DFT-PBEsol run on Au8Ba2Bi3P (space group Pm) finished: mean distance from the P site to its 10 nearest neighbours = 3.001 Å